According to DD-r²SCAN, an arsenic-for-silicon substitution (As_Si) in beta-silicon nitride [P6_3/m, #176] (μ_tot(q = -4) = 1 μB, μ_tot(q = -5) = 0 μB) (remark: it has rearranged away from the named sites; one charge is never the lowest (negative U); an unsure charge correction) has a mass-weighted displacement ΔQ between the charge states (-4/-5) of 2.55 amu^½ Å and a largest displacement of an atom between the charge states (-4/-5) of 0.22 Å.
At the r²SCAN+rVV10//rev-vdW-DF2 level, the reaction RuO(chd)* → Ru(chd)* + O* on Ru(0001) (chd: 1,3-cyclohexadiene) (remark: this method puts whole depositions too far uphill) shows a reaction energy (each species adsorbed separately) of -0.20 eV.
At the HSE06 ΔSCF on r²SCAN+rVV10 geometries level, a surface O atom (bonded to 2 Hf, and to Hf of the adsorbate; 0.6 Å below the adsorbate-free surface's top heavy atom) beside the adsorbed product of the step O-H* + O-Hf(MeCp)2(OMe)* → (O)2Hf(MeCp)2* + MeOH (earlier: Hf(MeCp)2Me(OMe) binds at O-H and loses Me as CH4) on monoclinic HfO2(-111) hydroxylated to 2.3 bridged and 2.3 terminal OH groups/nm² (at a coverage of 0.76/nm²) (remark: its lab check passed, but had no case like this; the product may have lower forms) shows a core-level O 1s binding energy (from the vacuum level of the adsorbate-free surface, calibrated to one measured line) of 535.19 eV and a core-level O 1s binding-energy shift (relative to the substrate's own line) of 0.00 eV.
According to r²SCAN, an O atom (bonded to 3 Ga; 3.56 Å from the defect) at an O vacancy holding one H (charge +1; as H on metal; the missing O was bonded to 3 Ga; nearest metals Ga at 1.8 Å, Ga at 2.0 Å, Ga at 2.1 Å, Ga at 2.8 Å and Ga at 3.4 Å) in amorphous multicomponent oxide with In, Ga and Zn cations in a mole ratio of 1:4:1 (remark: such values missed their lab check; a learned potential made the glass) has a quadrupole coupling C_Q of ¹⁷O of 5.67 MHz and a field-gradient asymmetry η of 0.18.
At the r²SCAN+rVV10 level, monolayer MoS2, after adsorbing 8.6 Cl per nm² (1.40 nm² cell) (remark: a rebuilt layer, which a real surface needn't reach) shows a mean Bader charge before the modification (lifted surface Mo bonded to 5 Cl of the added atoms) of 1.33 e, a mean Bader charge after the modification (lifted surface Mo bonded to 5 Cl of the added atoms) of 2.09 e, a mean length of the intact back bonds to S before the modification (lifted surface Mo bonded to 5 Cl of the added atoms) of 2.403 Å and a mean length of the intact back bonds to S after the modification (lifted surface Mo bonded to 5 Cl of the added atoms) of 2.484 Å.
According to rev-vdW-DF2, the band of the O-H stretch of OH bonded to two Al (the higher in wavenumber of 2 such; 3 modes per cell) at the reacting site before the step O-H* + SiMe2(NMe2)2 → O-SiMe2(NMe2)* + HNMe2 on hydroxylated α-Al2O3(0001) surface with 15.3 bridging OH groups per nm² (1.4 nm² surface cell) (remark: such values missed their lab check in r2SCAN+rVV10) has a harmonic wavenumber (intensity-weighted mean) of 3732 cm-1.
According to r²SCAN, an unsupported nanowire of diameter 0.55 nm with its axis along [110], made of Al3Sc (scandium trialuminide) [Pm-3m, #221] (wire stoichiometry Al6Sc2, 8 atoms in the 1D unit cell) (remark: another spin state competes) has a density of states at the Fermi level of 0.722 states/(eV atom).
According to HISS, the •Si≡Si3 defect near the HfO2/Si(001) interface (0.6 Å into the Si from interface 1, the upper (001) face of Si against HfO2, total charge +1, reaction: among the atoms of Si-H + H on an anion, a step that breaks Si-H and O-H and forms Si-H and O-H) (remark: one path at one site in one model; the reactants have a lower arrangement; the same calculation in HSE06 missed its lab check) has an energy of the initial state relative to the neutral dangling bond alone, H2 in the gas and a hole at the valence edge of Si of -1.69 eV.
According to RPBE//rev-vdW-DF2, cubic ruthenium tetroxide (remark: not checked against measurements) has a harmonic enthalpy of formation at 298 K (from solid Ru and O2 gas at 1 bar) of -0.620 eV/atom.
According to GGA-PBEsol, the band of the N-H stretch of NH2 bonded to Hf and Si (the higher in wavenumber of 2 such; one mode per cell) at the reacting site after the step N-H* + HfCl4 → N-HfCl3* + HCl on (101) surface of α-cristobalite SiO2 with 4.9 NH2 groups per nm² (1.6 nm² surface cell) (remark: such values missed their lab check in r2SCAN+rVV10; one of several forms of this termination; the product may have lower forms) has a harmonic wavenumber of 3429 cm-1.
At the optB88-vdW//PBE0-D3(BJ) level, the gas-phase reaction AlH2(dmap) → AlH(dmap) + H (dmap: 1-dimethylamino-2-propoxide) (remark: not checked against measurements) shows a reaction enthalpy at 298 K of 361.3 kJ/mol.
According to LDA, polar o-phase (Pca21) HfO2 containing uncompensated O vacancies at a site concentration of 3.12% ((001) film at 0% biaxial strain, Hf32O62 cell, uniform polarization reversal with the polar and spacer layers swapping roles) (remark: the same calculation in r2SCAN+rVV10 missed its lab check; real films switch at far lower fields) has an intrinsic coercive field from the path's steepest slope (forward) of 18.6 MV/cm and an intrinsic coercive field from the path's steepest slope (backward) of 15.5 MV/cm.
According to harmonic transition-state theory on optB88-vdW//rev-vdW-DF2, cleavage of hydrogen from surface-bound COH, with CO and H both staying adsorbed, on tetragonal MoSi2(112) terminated by silicon (remark: the same calculation in rev-vdW-DF2 missed its lab check on barriers) has a log10 of the forward rate constant in s⁻¹ (200 °C) of 5.6, a log10 of the forward rate constant in s⁻¹ (300 °C) of 6.9, a log10 of the forward rate constant in s⁻¹ (400 °C) of 7.8 and a log10 of the backward rate constant in s⁻¹ (300 °C, per site at unit coverages) of 1.4.
According to harmonic transition-state theory on optB88-vdW//rev-vdW-DF2, the elementary step *NiO(Me-amd) → *Ni(Me-amd) + *O over Ni(111) (Me-amd: N,N'-dimethylacetamidinate) (remark: the same calculation in rev-vdW-DF2 missed its lab check on barriers) has a log10 of the forward rate constant in s⁻¹ (200 °C) of 9.3, a log10 of the forward rate constant in s⁻¹ (300 °C) of 9.9, a log10 of the forward rate constant in s⁻¹ (400 °C) of 10.4 and a log10 of the backward rate constant in s⁻¹ (300 °C, per site at unit coverages) of 11.8.
According to HSE06 on r²SCAN geometries, an O atom (bonded to 1 Ga and 2 Zn at 1.81 to 1.94 Å) in amorphous multicomponent oxide with In, Ga and Zn cations in a mole ratio of 1:3:6 (quenched structure 4, no defects) (remark: such values missed their lab check; a learned potential made the glass) has a quadrupole coupling C_Q of ¹⁷O of 4.18 MHz.
According to HISS + transition-state theory with a kT/h prefactor, ordinary oxygen site in the vicinity of the interface of amorphous HfO2 on amorphous InGa3Zn2O8 (2.0 Å into the amorphous HfO2 from interface 2, total charge +1, reaction: O-H → H on another O, sought towards the channel's middle) (remark: one path at one site in one model; not checked against measurements) has a log10 of the zero-point-corrected forward rate per second (at 125 °C) of 0.5, a log10 of the zero-point-corrected forward rate per second (at 400 °C) of 5.8, a log10 of the zero-point-corrected reverse rate per second (at 125 °C) of 7.0 and a log10 of the zero-point-corrected reverse rate per second (at 400 °C) of 9.7.
At the r²SCAN ΔSCF level, an In atom (neighbours O at 2.06, 2.08, 2.08, 2.19 and 2.52 Å; nearest metal In at 3.01 Å; 2.3 Å from the defect) at an O vacancy (charge +2; the missing O was bonded to 1 In and 3 Zn; nearest metals Zn at 2.2 Å, In at 2.3 Å, Zn at 2.5 Å, Zn at 2.5 Å and Zn at 3.4 Å) in amorphous multicomponent oxide with In, Ga and Zn cations in a mole ratio of 3:1:2 (remark: not checked against measurements; a learned potential made the glass; without the cell's charged background, about 0.2 eV higher per unit of positive charge) shows a core-level In 3d binding-energy shift (relative to its element's mean in the defect-free film) of 0.73 eV.
According to PBE0-D3(BJ)//ωB97X-D3(BJ), the gas-phase dissociative electron attachment e⁻ + MnI → Mn + I⁻ (remark: not checked against measurements) has a thermochemical threshold energy at 0 K of -0.45 eV.
At the detailed balance with unit sticking on RPBE//rev-vdW-DF2 level, BHCl2 adsorbed on Rh(111) (remark: the same calculation in rev-vdW-DF2 missed its lab check on binding energies) shows a log10 of the desorption rate constant in s⁻¹ (200 °C) of 9.9, a log10 of the desorption rate constant in s⁻¹ (300 °C) of 11.1 and a log10 of the desorption rate constant in s⁻¹ (400 °C) of 11.9.
According to LAK on r²SCAN geometries, an O atom (bonded to 2 Ga and 1 Zn; 3.44 Å from the defect) at an O vacancy (charge +2; the missing O was bonded to 1 In, 1 Ga and 1 Zn; nearest metals Ga at 2.0 Å, Zn at 2.1 Å, In at 2.3 Å, Ga at 2.6 Å and Ga at 3.3 Å) in low-density amorphous InGaZnO4 (5.53 g/cm³) (remark: such values missed their lab check; a learned potential made the glass; includes a lasting rearrangement of the glass) has a quadrupole coupling C_Q of ¹⁷O of 4.36 MHz.
At the DD-r²SCAN level, a phosphorus-for-silicon substitution (P_Si) in zircon (ZrSiO4) (minimum-energy configuration at every charge state) (remark: not checked against measurements) shows a lowest principal value of the elastic dipole (positive if it expands the crystal) (charge +1, Fermi level at the valence band top) of -6.0 eV, a middle principal value of the elastic dipole (positive if it expands the crystal) (charge +1, Fermi level at the valence band top) of -1.6 eV and a highest principal value of the elastic dipole (positive if it expands the crystal) (charge +1, Fermi level at the valence band top) of -1.6 eV.
At the r²SCAN+rVV10 level, a free-standing (0001) film of 4 cation layers cut from hexagonal (P-3m1) La2O3 (indexed on a 3.9 × 3.9 × 6.1 Å cell, 2×2 cell, with 5 H2O taken up on each face per 53 Å² cell) (remark: not checked against measurements; the film left that phase as it relaxed, and what it became depends on the search; the phase may yet survive in DFT) shows an excess energy per surface area (mean of both faces, relative to the crystal and free H2O at 0 K) of -1.063 J/m² and an energy relative to the bulk hexagonal (P-3m1) phase and free H2O at 0 K of -443.3 meV per cation.
At the rev-vdW-DF2//r²SCAN+rVV10 level, the reaction [C4H9S]* + Ru(chd)(CO)3 → [C4H9S]Ru(chd)(CO)2* + CO (Ru(chd)(CO)3 = tricarbonyl(1,3-cyclohexadiene)ruthenium) at a full inhibitor layer of butanethiol (bound by BuSH → C4H9S* + ½ H2; 5.6 per nm²) on TiN (100), bare (surface cell area 1.78 nm²) (remark: not checked against measurements; from a constrained structure, not a true saddle; its electronic state is in doubt; the reference layer relaxed to a lower form) shows an activation barrier (from the adsorbed state) of 5.97 eV.
At the RPBE ΔSCF on r²SCAN+rVV10 geometries level, a surface Si atom (bonded to 3 Co and 3 Si, and to C of the adsorbate; level with the adsorbate-free surface's top heavy atom) beside reacted ZnMe2 (split into CH3Zn (on Co) and CH3 (on Si)) on (111)-oriented CoSi2 with a bare surface ending in the atomic planes Si, Co, Si (at a coverage of 0.91/nm²) (remark: its lab check passed, but had no case like this; other products may be lower) shows a core-level Si 2p3/2 binding energy (from the Fermi level, calibrated to one measured line) of 99.07 eV and a core-level Si 2p3/2 binding-energy shift (relative to the substrate's own line) of -0.43 eV.